Relaxed structures from a DFT study of Ga on As's site near the interface of HfO2 on GaAs(110)

They can include metastable forms and reference structures, such as a clean host or a free molecule. Learned potentials proposed many of the starting structures, and made any amorphous part.

A periodic cell (As47Ga49H4Hf39O78, charge -2), relaxed in HSE06:
217
Lattice="11.3358 0 0 0 12.0234 0 -0.0142 0.5917 27.5038" pbc="T T T"
Ga 8.231 2.267 0.12
As 1.246 0.106 0.299
As 6.899 4.367 0.279
Ga 2.833 2.053 0.437
As 1.315 4.048 0.421
Ga 8.695 10.387 0.479
Ga 8.488 6.172 0.626
As 7.331 8.332 0.645
Ga 2.664 10.157 0.581
As 1.29 8.079 0.71
Ga 2.632 6.026 0.799
Ga 5.872 0.188 2.159
As 9.807 2.181 2.192
Ga 0.012 0.231 2.409
As 4.296 2.111 2.41
Ga 5.66 4.166 2.424
As 4.308 10.253 2.371
Ga 11.291 4.099 2.459
As 4.331 6.21 2.493
Ga 5.7 8.253 2.517
As 9.924 6.144 2.558
As 9.947 10.256 2.555
Ga 11.232 8.199 2.699
As 7.043 0.174 4.311
Ga 8.509 2.14 4.327
As 1.422 0.216 4.424
Ga 2.902 2.172 4.449
As 7.07 4.141 4.432
As 1.459 4.17 4.388
Ga 2.847 10.232 4.41
Ga 2.866 6.186 4.486
Ga 8.452 6.159 4.527
As 1.463 8.192 4.529
As 7.095 8.21 4.512
Ga 8.489 10.247 4.533
As 9.929 2.204 6.348
Ga 5.732 0.172 6.422
Ga 0.023 4.176 6.387
As 4.228 10.225 6.412
Ga 11.327 0.19 6.455
As 4.251 2.155 6.457
Ga 5.666 4.15 6.477
As 4.281 6.185 6.488
As 9.926 6.18 6.477
Ga 0.012 8.193 6.515
Ga 5.653 8.23 6.508
As 9.949 10.18 6.503
Ga 8.459 2.106 8.367
As 1.448 4.191 8.387
Ga 7.111 12.175 8.352
As 1.398 0.182 8.49
Ga 2.844 2.168 8.479
As 7.105 4.173 8.459
Ga 2.86 6.19 8.504
Ga 8.458 6.191 8.466
As 1.439 8.181 8.511
As 7.107 8.216 8.48
Ga 2.833 10.213 8.453
Ga 8.502 10.265 8.529
Ga 5.674 12.194 10.244
As 9.987 2.226 10.334
Ga 0.061 4.202 10.386
Ga 5.614 4.162 10.425
As 9.923 6.175 10.45
Ga 5.63 8.258 10.44
As 4.21 2.152 10.52
As 4.263 6.21 10.539
Ga 0.063 8.133 10.549
As 10.021 10.132 10.518
As 4.168 10.231 10.504
Ga 0 12.211 10.545
Ga 8.496 2.258 12.239
As 7.267 12.18 12.202
Ga 8.37 6.215 12.347
As 1.511 4.188 12.363
As 7.028 4.183 12.435
As 7.017 8.239 12.456
Ga 8.572 10.135 12.48
Ga 2.721 10.191 12.499
Ga 2.889 2.146 12.59
As 1.457 8.09 12.603
As 1.365 12.23 12.648
Ga 2.981 6.138 12.671
Ga 5.688 12.098 13.924
As 10.009 2.335 14.224
Ga 11.304 4.501 14.166
As 9.648 6.249 14.417
Ga 11.174 8.191 14.425
As 4.152 10.236 14.42
Ga 5.703 4.15 14.519
Ga 5.659 8.259 14.516
As 4.347 2.055 14.572
Ga 11.137 12.226 14.613
As 9.797 10.192 14.697
As 4.318 6.18 14.785
H 8.96 2.37 15.318
O 1.123 5.035 15.473
O 6.46 11.683 15.626
H 6.6 8.485 15.751
O 7.026 4.125 15.977
O 0.407 8.015 16.334
O 0.092 0.732 16.524
Hf 4.377 11.949 16.602
Hf 8.33 5.607 16.729
Hf 1.573 6.266 16.823
O 8.663 7.914 17.223
O 9.071 3.82 17.319
Hf 10.239 9.084 17.317
O 6.544 6.307 17.444
Hf 7.225 11.612 17.398
O 3.091 1.208 17.479
O 5.87 1.204 17.486
O 2.739 10.775 17.485
Hf 10.401 2.33 17.619
Hf 6.932 2.872 17.632
O 3.243 7.507 17.641
O 8.545 1.312 17.715
O 2.904 4.93 17.711
O 5.373 10.527 17.792
O 8.974 10.665 17.833
O 5.104 3.793 17.873
Hf 4.642 5.959 17.993
O 0.276 5.57 18.092
Hf 1.31 12.216 18.06
O 1.089 2.485 18.206
Hf 3.219 3.039 18.384
Hf 3.708 9.319 18.473
O 8.733 5.964 18.736
O 0.065 10.448 18.677
Hf 7.433 7.576 18.919
O 10.828 0.966 19.132
O 10.632 7.966 19.064
O 5.284 7.764 19.229
O 7.261 11.803 19.505
Hf 9.335 11.731 19.59
O 7.163 3.234 19.67
O 10.428 3.489 19.687
Hf 10.553 5.96 19.651
O 2.154 9.096 19.866
O 7.668 9.278 19.886
O 1.941 0.696 19.991
O 4.914 5.244 19.988
O 4.348 2.156 20.053
O 2.263 3.765 20.054
O 4.208 10.372 20.221
Hf 0.725 2.433 20.427
Hf 0.162 9.185 20.369
Hf 6.281 10.491 20.652
O 7.254 6.825 20.824
Hf 8.787 3.412 20.93
O 8.943 1.272 20.974
Hf 5.532 3.471 20.973
O 0.672 6.388 21.061
O 10.121 10.624 21.082
Hf 3.496 0.606 21.247
O 9.403 5.305 21.234
Hf 5.266 6.82 21.244
O 3.294 7.079 21.45
Hf 2.274 5.174 21.567
O 5.423 12.111 21.624
O 10.058 8.065 21.682
Hf 3.122 9.174 21.742
O 5.286 8.839 21.881
O 0.169 1.301 22.079
O 0.907 3.704 22.114
O 7.223 4.338 22.123
O 1.141 8.929 22.227
O 4.109 4.279 22.254
O 7.528 10.856 22.347
O 2.896 1.874 22.594
Hf 8.17 6.269 22.584
O 3.053 11.07 22.561
O 5.929 2.322 22.713
Hf 9.199 9.588 22.741
Hf 9.677 0.907 22.863
O 9.326 3 22.852
Hf 0.201 7.257 23.063
O 5.877 6.518 23.171
O 7.744 8.277 23.335
O 1.787 5.907 23.383
Hf 6.261 12.279 23.412
O 9.985 6.072 23.621
Hf 0.957 2.42 23.74
O 10.03 11.155 23.794
Hf 5.801 8.65 23.912
O 3.531 8.85 23.948
O 7.919 1.146 24.031
Hf 4.23 3.042 23.97
Hf 7.61 3.189 24.015
O 10.258 8.613 24.178
O 5.54 10.606 24.301
O 4.591 0.953 24.486
O 7.812 5.332 24.481
O 10.725 1.452 24.605
Hf 3.416 11.376 24.555
O 1.724 12.441 24.662
O 2.425 3.228 24.828
O 4.014 5.039 24.797
O 0.185 4.239 24.885
O 5.929 3.538 25.01
Hf 5.824 5.681 25.206
O 0.881 7.288 25.161
Hf 2.035 5.257 25.291
O 0.959 9.883 25.323
Hf 9.822 5.101 25.38
Hf 11.312 11.677 25.404
O 5.694 7.621 25.555
Hf 2.541 8.546 25.68
O 8.826 3.387 25.773
Hf 10.731 8.582 26.088
O 3.417 10.319 26.307
O 3.11 6.775 26.411
O 9.735 6.799 26.56
O 10.016 10.436 26.589
H 3.868 2.624 26.769
H 6.412 8.897 26.957
As 7.047 0.709 27.442

A periodic cell (As95Ga97H8Hf78O156, charge +2), relaxed in HSE06:
434
Lattice="11.3358 12.0234 0 -11.3358 12.0234 0 -0.0142 0.5917 27.5038" pbc="T T T"
As -4.285 12.14 0.016
Ga -3.133 14.301 0.095
Ga 8.202 14.293 0.1
As -10.087 12.132 0.298
As 1.245 12.129 0.309
As -4.434 16.401 0.281
As 6.892 16.394 0.286
As 1.324 4.04 0.434
Ga -8.51 14.07 0.419
Ga 2.827 14.067 0.439
As 1.327 16.061 0.441
Ga -2.642 10.368 0.48
Ga 8.692 10.373 0.464
Ga -2.844 6.165 0.621
As -4.01 8.32 0.648
As 7.334 8.317 0.644
Ga -8.68 10.155 0.564
Ga 2.654 10.151 0.571
Ga -2.828 18.191 0.624
As 1.282 8.082 0.726
As 1.293 20.104 0.721
Ga 2.62 6.031 0.793
Ga 2.626 18.051 0.796
As -1.53 2.179 2.185
Ga -5.506 12.217 2.197
Ga 5.849 12.213 2.193
As -1.521 14.201 2.186
Ga 0.009 0.232 2.388
Ga -0.052 4.098 2.438
As -7.027 10.247 2.368
As 4.31 10.248 2.367
Ga 0.015 12.252 2.404
As 4.299 14.143 2.417
As -7.042 14.153 2.404
Ga -5.686 16.208 2.389
Ga 5.659 16.198 2.41
As 4.318 6.218 2.494
Ga -5.639 8.244 2.5
Ga 5.701 8.247 2.493
Ga -0.031 16.114 2.454
As 4.321 18.234 2.502
As -1.38 22.276 2.545
As -1.397 6.152 2.555
As -1.388 10.259 2.572
As -1.375 18.171 2.558
Ga -0.091 8.207 2.704
Ga -0.077 20.236 2.697
As 7.08 12.2 4.345
Ga -2.852 14.191 4.26
Ga 8.515 14.185 4.293
As 1.436 4.184 4.385
Ga 2.878 10.244 4.396
Ga -8.462 10.262 4.389
As -9.913 12.244 4.418
As -4.274 12.203 4.38
As 1.437 12.241 4.427
Ga -8.469 14.216 4.387
Ga 2.931 14.185 4.447
As -4.258 16.19 4.398
As 1.475 16.181 4.399
As 7.079 16.177 4.418
Ga -2.863 6.156 4.5
Ga 2.855 6.196 4.47
As -4.231 8.201 4.496
As 7.108 8.207 4.488
Ga -2.849 10.222 4.524
Ga 8.499 10.23 4.494
Ga -2.86 18.194 4.487
Ga 2.87 18.225 4.488
As 1.472 8.22 4.551
As 1.481 20.246 4.555
As -1.412 2.186 6.331
As -1.38 14.172 6.276
Ga 0.011 0.194 6.437
Ga 0.022 4.177 6.384
As -7.061 10.239 6.436
As 4.261 10.22 6.426
Ga 5.701 12.205 6.369
Ga -5.751 12.342 6.356
As -7.148 14.284 6.435
Ga -5.669 16.226 6.392
Ga 0.061 16.232 6.392
Ga 5.699 16.203 6.446
As -1.398 6.182 6.461
As 4.277 6.209 6.475
Ga -5.639 8.224 6.481
Ga 0.037 8.174 6.532
Ga 5.68 8.221 6.464
As -1.383 10.186 6.506
Ga 0.059 12.168 6.464
As 4.287 14.202 6.475
As -1.396 18.209 6.452
As 4.296 18.225 6.489
Ga 0.024 20.229 6.52
As -1.391 22.226 6.48
Ga -4.157 11.922 8.201
Ga -2.562 14.577 8.325
As 1.441 4.21 8.38
Ga -8.525 10.223 8.408
Ga 2.863 10.203 8.449
As 7.121 12.187 8.366
Ga -8.546 14.203 8.44
Ga 8.523 14.202 8.352
As -4.286 16.241 8.434
As 1.477 16.21 8.381
Ga -2.802 6.165 8.465
Ga 2.88 6.189 8.492
As -4.203 8.201 8.478
As 1.465 8.182 8.518
As 7.093 8.22 8.468
Ga 8.555 10.199 8.497
As -9.945 12.207 8.485
As 1.441 12.202 8.493
Ga 2.874 14.19 8.474
As 7.099 16.199 8.456
Ga 2.885 18.224 8.493
Ga -2.802 18.259 8.454
As 1.449 20.206 8.506
Ga -2.625 10.106 8.648
As -1.357 2.203 10.335
Ga 5.692 12.191 10.348
Ga 0.064 4.191 10.374
As -7.168 10.148 10.449
As -1.323 14.203 10.353
Ga 5.646 16.196 10.447
Ga 0.104 16.256 10.374
As -1.39 6.167 10.466
As 4.265 6.219 10.525
Ga -5.643 8.201 10.456
Ga 5.661 8.242 10.461
As 4.213 10.223 10.478
As -7.136 14.236 10.455
As 4.254 14.178 10.49
Ga -5.693 16.229 10.475
As -1.396 18.201 10.451
As 4.271 18.227 10.521
Ga 0.063 20.18 10.529
As -1.338 22.186 10.51
Ga 0.017 24.232 10.547
Ga 0.137 8.076 10.574
As -1.217 10.104 10.604
Ga -5.91 12.187 10.622
Ga 0.095 12.178 10.555
As -4.01 12.173 12.109
As 7.292 12.19 12.21
Ga -2.844 14.333 12.243
As 1.54 4.183 12.332
Ga 8.503 14.307 12.257
As 1.541 16.19 12.343
Ga -2.933 6.199 12.371
As -4.297 16.238 12.45
As 7.032 16.217 12.448
Ga -2.935 18.258 12.363
As -4.299 8.215 12.467
As 7.036 8.241 12.458
Ga -2.733 10.075 12.521
Ga 8.581 10.13 12.505
Ga -8.626 10.204 12.543
Ga 2.76 10.205 12.509
As 1.501 8.096 12.612
As -9.983 12.231 12.648
Ga -8.455 14.156 12.63
Ga 2.935 14.152 12.593
As 1.454 20.125 12.571
Ga 3.01 6.135 12.683
As 1.387 12.236 12.666
Ga 2.99 18.169 12.652
Ga -5.62 12.081 13.919
Ga 5.694 12.105 13.943
As -1.308 2.355 14.199
Ga 0.01 4.506 14.165
As -1.325 14.363 14.18
Ga -0.004 16.528 14.153
As -1.652 6.243 14.415
Ga -0.144 8.194 14.434
As -7.14 10.23 14.397
As 4.179 10.234 14.418
As -1.657 18.269 14.406
Ga -0.153 20.224 14.433
Ga -5.682 8.223 14.518
Ga 5.67 8.254 14.52
As -6.935 14.071 14.529
Ga 5.702 16.182 14.543
Ga -0.21 12.241 14.644
As 4.359 14.086 14.57
Ga -5.623 16.196 14.552
As -1.53 10.199 14.685
Ga 11.109 12.241 14.653
As -1.538 22.22 14.679
As 4.329 6.185 14.769
As 4.294 18.2 14.752
H -2.377 14.439 15.265
H 8.99 14.451 15.298
O 1.184 5.082 15.426
O 1.154 17.078 15.439
O -4.793 11.7 15.559
O 6.488 11.692 15.607
H -4.718 8.459 15.725
H 6.636 8.472 15.729
O -4.307 16.149 15.963
O 7.017 16.158 15.968
O 0.4 8.034 16.321
O 0.402 20.051 16.314
O 0.077 0.745 16.517
O 0.079 12.774 16.51
Hf 4.368 11.948 16.629
Hf -6.972 11.957 16.617
Hf -3.012 5.627 16.748
Hf -3.004 17.653 16.748
Hf 1.564 6.27 16.844
Hf 1.567 18.284 16.834
O -2.679 7.895 17.216
O -2.672 19.915 17.214
O -2.288 3.825 17.319
Hf -1.102 9.069 17.349
O -2.275 15.85 17.311
Hf -1.1 21.096 17.342
O -4.809 6.309 17.44
Hf -4.101 11.618 17.372
Hf 7.228 11.618 17.396
O -8.263 13.248 17.443
O -5.481 13.222 17.445
O -4.803 18.325 17.438
O -8.594 10.783 17.475
O 2.734 10.776 17.486
O 3.075 13.236 17.467
O 5.855 13.227 17.475
O 3.234 7.501 17.631
Hf -4.413 14.896 17.629
Hf 6.921 14.898 17.635
O 3.238 19.525 17.631
Hf -0.953 2.349 17.666
O 2.888 4.934 17.718
O -5.965 10.528 17.734
O -2.81 13.346 17.694
O 8.531 13.342 17.708
Hf -0.95 14.371 17.669
O 2.892 16.954 17.711
O 5.366 10.526 17.775
O -2.36 10.665 17.81
O 8.975 10.662 17.817
O -6.248 15.813 17.851
O 5.091 15.819 17.868
O 0.221 5.552 18.046
Hf 4.637 5.951 18.016
Hf 4.637 17.974 18.027
Hf -10.04 12.216 18.063
Hf 1.295 12.214 18.065
O 0.234 17.583 18.058
O 1.077 2.478 18.211
O 1.078 14.497 18.215
Hf -8.134 15.062 18.393
Hf 3.205 15.058 18.393
Hf -7.631 9.313 18.471
Hf 3.698 9.311 18.481
O -2.622 5.962 18.747
O 0.058 10.432 18.676
O -2.617 17.986 18.747
O 0.067 22.461 18.67
Hf -3.918 7.578 18.935
Hf -3.919 19.6 18.933
O -0.518 0.951 19.138
O -0.707 7.952 19.064
O -0.525 12.968 19.135
O -0.703 19.982 19.061
O -6.061 7.766 19.233
O 5.273 7.758 19.23
O -4.088 11.794 19.478
O 7.253 11.798 19.496
Hf -2.017 11.71 19.603
Hf 9.323 11.719 19.602
O -0.92 3.474 19.68
Hf -0.792 5.942 19.651
O -4.183 15.251 19.663
O 7.152 15.251 19.67
O -0.92 15.49 19.678
Hf -0.788 17.975 19.653
O 2.15 9.089 19.868
O -3.654 9.286 19.879
O 7.671 9.282 19.877
O 2.157 21.12 19.86
O -9.394 12.721 19.981
O 1.933 12.714 19.989
O -6.996 14.181 20.041
O 4.334 14.179 20.049
O -6.423 17.261 19.985
O 4.908 17.266 19.994
O 2.245 3.764 20.057
O 2.245 15.787 20.055
O -7.115 10.367 20.204
O 4.207 10.367 20.22
Hf 0.719 2.422 20.444
Hf 0.16 9.172 20.381
Hf 0.72 14.444 20.445
Hf 0.164 21.202 20.375
Hf -5.054 10.49 20.657
Hf 6.275 10.488 20.657
O -4.092 6.83 20.831
O -4.092 18.849 20.828
Hf -2.564 3.405 20.938
Hf -2.563 15.426 20.934
O 0.665 6.384 21.048
O -2.404 13.283 20.978
O 8.937 13.288 20.98
Hf -5.811 15.488 20.974
Hf 5.523 15.486 20.977
O -1.215 10.612 21.086
O 0.669 18.408 21.051
O -1.215 22.635 21.08
O -1.938 5.296 21.232
Hf -7.842 12.629 21.246
Hf 3.49 12.622 21.249
O -1.935 17.316 21.23
Hf 5.255 6.808 21.259
Hf 5.256 18.838 21.263
O 3.286 7.073 21.451
O 3.287 19.1 21.453
Hf 2.263 5.17 21.571
O -5.912 12.117 21.613
O 5.42 12.114 21.618
Hf 2.266 17.191 21.57
O -1.283 8.057 21.686
Hf -8.213 9.173 21.738
Hf 3.119 9.17 21.747
O -1.279 20.081 21.68
O -6.051 8.837 21.884
O 5.283 8.831 21.883
O 0.161 1.294 22.09
O 0.896 3.699 22.122
O 0.158 13.316 22.091
O 0.9 15.72 22.122
O -4.122 16.36 22.116
O 7.212 16.362 22.122
O 1.138 8.923 22.234
O -7.229 16.306 22.25
O 1.142 20.95 22.227
O -3.807 10.859 22.345
O 7.523 10.852 22.347
O 4.103 16.302 22.253
Hf -3.169 6.265 22.587
O -8.277 11.07 22.557
O 3.053 11.067 22.567
O -8.444 13.899 22.593
O 2.888 13.892 22.598
Hf -3.166 18.288 22.582
Hf -2.142 9.584 22.744
O -5.41 14.347 22.718
O 5.925 14.345 22.72
Hf -2.141 21.606 22.739
O -2.026 2.997 22.861
Hf -1.672 12.928 22.873
Hf 9.665 12.932 22.874
O -2.027 15.018 22.857
Hf 0.192 7.253 23.064
Hf 0.197 19.278 23.059
O -5.466 6.516 23.183
O -5.464 18.537 23.181
O -3.596 8.274 23.337
O -3.593 20.294 23.334
O 1.772 5.905 23.385
Hf -5.081 12.279 23.408
Hf 6.255 12.276 23.41
O 1.774 17.925 23.385
O -1.357 6.064 23.623
O -1.353 18.09 23.62
Hf 0.951 2.415 23.749
O -1.312 11.15 23.804
Hf 0.951 14.435 23.751
O -1.308 23.174 23.796
Hf -5.533 8.656 23.916
Hf 5.806 8.656 23.913
O 3.527 8.844 23.95
O -7.808 8.852 23.948
O 7.906 13.166 24.049
Hf -7.116 15.067 23.969
Hf 4.219 15.065 23.971
Hf -3.748 15.21 24.009
Hf 7.588 15.21 24.014
O -3.431 13.167 24.052
O -1.087 8.606 24.185
O -1.083 20.631 24.179
O -5.798 10.61 24.306
O 5.534 10.608 24.308
O -3.532 5.324 24.483
O -6.749 12.978 24.487
O 4.588 12.978 24.492
O -3.528 17.345 24.478
O -0.619 1.45 24.616
Hf -7.92 11.377 24.552
Hf 3.415 11.381 24.558
O -0.621 13.473 24.616
O -9.619 12.433 24.668
O 1.714 12.434 24.677
O 2.42 3.223 24.842
O 4 5.047 24.79
O 2.42 15.245 24.845
O 3.999 17.068 24.79
O 0.178 4.236 24.902
O 0.179 16.259 24.904
O -5.421 15.567 25.019
O 5.913 15.566 25.021
O 0.874 7.284 25.172
Hf -5.526 17.712 25.188
Hf 5.808 17.711 25.195
O 0.88 19.308 25.169
Hf 2.024 5.257 25.287
O 0.946 9.873 25.346
Hf 2.025 17.278 25.287
O 0.955 21.896 25.341
Hf -1.527 5.094 25.377
Hf -0.038 11.672 25.401
Hf -1.526 17.119 25.373
Hf -0.034 23.694 25.393
O -5.651 7.627 25.562
O 5.691 7.626 25.559
Hf 2.54 8.543 25.668
Hf 2.547 20.564 25.669
O -2.527 3.381 25.792
O -2.526 15.404 25.792
Hf -0.611 8.575 26.086
Hf -0.604 20.6 26.08
O -7.924 10.317 26.313
O 3.405 10.317 26.315
O 3.101 6.777 26.424
O 3.103 18.795 26.425
O -1.608 6.785 26.572
O -1.335 10.433 26.61
O -1.6 18.809 26.57
O -1.33 22.456 26.597
H -7.447 14.639 26.785
H 3.882 14.632 26.797
H 6.419 8.842 26.954
H -4.93 8.87 26.96
As 7.029 12.728 27.498
